Computed values

formula, space group, theory, result
Yb2O2CN2, "P-3m1, No. 164", r2SCAN meta-GGA, electron effective mass for density of states calculations 15 m0; effective conduction band density of states (300 K) 1.5e+21 per cm³; separation between the lowest conduction band and the next one of the same spin 0.00 eV; absolute energy difference between the majority- and minority-spin conduction band edges 3.56 eV; effective mass (holes) 2.7 m0; density of states effective mass of holes 3.8 m0
AgRhMg2, "P4/mmm, No. 123", r2SCAN meta-GGA, g(E_F) 0.30 per eV per atom